First-principles data

Calculations on the (010) surface of Hg2Zn3S2Te3 in Imm2 (6.4 Å film) with HSE06 yield a theoretical bandgap energy of 1.23 eV.
Calculations on the (10-10) Cu2IrSc4Zn surface in R-3m (6.6 Å film) with rev-vdW-DF2 yield a theoretical bandgap energy of 0.00 eV.
Calculations on the (110) triclinic CuO4W surface (10.3 Å film) with HSE06 (remark: not the ground state; doubtful: two programs disagree under PBEsol) yield a theoretical bandgap energy of 2.90 eV. When bulk CuO4W (P-1) is measured, the band gap is 2.3 eV.
Calculations on GaHf3Ru2 in P4/mmm with PBEsol yield a theoretical bandgap energy of 0.00 eV.
Calculations on the (0001) Br3Np surface in P63/m (6.5 Å film) with HISS yield a theoretical bandgap energy of 3.68 eV.
Calculations on GePb5Se6 in P-62m with HSE12s yield a theoretical bandgap energy of 0.27 eV.
Calculations on the (110) AgHfInPd surface in F-43m (4.7 Å film) with HSE06 yield a theoretical bandgap energy of 0.00 eV.
Calculations on the (100) Al3As2P surface in Cmc21 (11.9 Å film) with r2SCAN yield a theoretical bandgap energy of 2.07 eV.
With HSE12, we obtain for the (010) Au2Y3Zn3 surface in Cmcm (10.3 Å film) a theoretical bandgap energy of 0.00 eV.
With HSEsol, we obtain for a sheet of Sc2BiSbTe6 in Pm (2 layers) a theoretical bandgap energy of 0.28 eV.
Calculations on KNaPdS2 in Cmc21 with r²SCAN-L yield a theoretical bandgap energy of 1.23 eV.
Calculations on the (001) pyrite-type FeTe2 surface in Pa-3 (6.2 Å film) with HISS yield a theoretical bandgap energy of 2.16 eV. In the lab, bulk FeTe2 (Pnnm) shows a band gap of 0.92 eV (thermal gap).